SiO2 [C2/c], +1.6% biaxial strain in the (010) plane by AM05 => effective mass of electrons 0.58 m_0; vs measured: SiO2 (amorphous): electron mass 0.5 m_e (film, tunnelling effective mass, thermally grown thin oxide, Fowler-Nordheim tunnelling)
orthorhombic HgZn4Se4Te [Imm2, orthorhombic], -1.2% biaxial strain in the (001) plane by GGA-PBE => effective mass of electrons 0.05 m_0
tetragonal potassium silver oxide (KAgO) [I4/mmm, tetragonal] by PBE+D3(BJ) => effective mass of electrons 0.59 m_0
rhombohedral MgZnGe2O6 [R3, rhombohedral], +2.4% uniaxial strain along [11-20], other dimensions held by GGA-PBEsol => effective mass of electrons 0.26 m_0
orthorhombic barium strontium zirconium oxide (BaSrZr2O6) [Pmm2, orthorhombic], -0.75% biaxial strain in the (001) plane by LAK => effective mass of electrons 0.55 m_0
hexagonal Mg3SeTe2 [P63mc, hexagonal] by GGA-PBE => effective mass of electrons 0.20 m_0
hexagonal WMoSe2Te2 [P-6m2, hexagonal], +0.75% biaxial strain in the (0001) plane by DFT-LDA => effective mass of electrons 0.65 m_0
GeBi3SbTe7 [P3m1], at 2 GPa by DFT-LDA (remark: doubtful: the gap is so narrow that the bands may be inverted) => effective mass of electrons 0.10 m_0